- PuBa2NaO6 [#225]: DFT (r2SCAN) magnitude of m_s(Pu) with SOC 1.06 μ_B
- GaTbTeO6 [#149]: hybrid DFT (HSE06) (remark: 4f levels left out) calculated direct gap E_g^dir 5.41 eV, calculated E_g^SOC 5.18 eV, calculated min. direct gap (incl. SOC) 5.39 eV